NaGaI4 (No. 82) | r²SCAN | effective mass of electrons: 1.26 m₀
SrHfP2O8 (No. 12) | SOGGA | effective mass of electrons: 1.53 m₀
Lu3ScC2Cl4 (Pm) | HSE06+D3(BJ) | effective mass of electrons: 0.53 m₀
Lu2Ge2O7 (No. 12) | EV93 | effective mass of electrons: 0.43 m₀
CsLiS (No. 187) | GGA-PBEsol | effective mass of electrons: 0.33 m₀
In3AlS6 (R3) | DFT-LDA | effective mass of electrons: 0.10 m₀
Ca3PF3 (No. 11) | GAM | effective mass of electrons: 0.58 m₀
Ga2AlPSb2 (No. 44) | MGGAC (remark: doubtful) | effective mass of electrons: 0.21 m₀
ordered RbNaSe0.5Te0.5 (No. 99) | TASK | effective mass of electrons: 0.32 m₀
LiIrAs2O6 (No. 146) | r2SCAN+rVV10 | effective mass of electrons: 0.91 m₀
BaZn2MgSi2O8 (No. 147) | mBJ | effective mass of electrons: 0.45 m₀
AlPSe4 (No. 82) | GGA-PBEsol | effective mass of electrons: 0.53 m₀